{"compound": "RuCoAl intermetallic", "space_group": "Cmcm", "system": "+1.6% biaxial strain in the (001) plane", "method": "r²SCAN", "longest distance from Co to its first shell of neighbours [Å]": 2.999, "strain normal to the (001) plane [%]": -0.925}